Task: estimate the GGA-PBEsol result for the band of the bend of NH bonded to C and Hf (mixed with the rock of CH3 bonded to N; the higher in wavenumber of 2 such; one mode per cell) at the reacting site after the step O-HfCl3* + MeNH2 → O-HfCl2(NHMe)* + HCl (earlier: HfCl4 binds at O-H and loses Cl as HCl) on OH-terminated α-cristobalite SiO₂(101) with 4.9 single Si-OH groups per nm² (1.6 nm² supercell) (remark: such values missed their lab check in r2SCAN+rVV10; another conformer than in r2SCAN+rVV10; the product may have lower forms).
Answer: band position (harmonic approximation) 1297 1/cm